Simulation summary

crystal, symmetry, system, method, remark, result
PtSe₂ (platinum(IV) selenide), -, "Se-site I in a sheet, 1 of 24 replaced", PBEsol, -, length of lattice vector a 3.706 Å; z_max − z_min of the atomic positions 3.105 Å; average of the 3 shortest interatomic distances from the doping site 2.774 Å; change in the in-plane area per atom 0.390 %
Ba2CaOsO6, Fm-3m, "(110) surface, 9.0 Å film", PBE, doubtful, magnetization M 0.20 μB per atom